DFT results

BaCu2GeSe4 in I222, #23, +1.5% biaxial strain parallel to (001), zero out-of-plane strain by r2SCAN meta-GGA → min. optical phonon freq. at Γ (imag. as negative) 19.31 cm^-1
MgGa2SnO6 in R3 by HSE06 hybrid DFT (remark: doubtful: it includes the strain energy of another functional's geometry) → ΔEf -2.1 eV per atom
CsPb2F5 in I4/mmm, +0.8% uniaxial strain along [100] by GGA-PBEsol → static dielectric constant κ 19
Sn2GeSi in Pmm2, #25 by PET-OMat-S (machine-learned potential) → ΔEf 0.1 eV per atom
InPS2Se2 in C2 by TM → V/N 26 A^3/atom
InAl2BSb4 in P3m1, #156 by GGA-PBEsol → elastic Debye temperature θD 253.9 K
wurtzite BeS in P63mc, +2% biaxial strain in the (0001) plane, other dimensions held by r2SCAN meta-GGA → E_strain 8.405 meV per atom, average in-plane normal stress (+ tensile, − compressive) 4.591 GPa
half-Heusler YPdSb in F-43m by HSE06 hybrid DFT → computed energy band gap 0.5 eV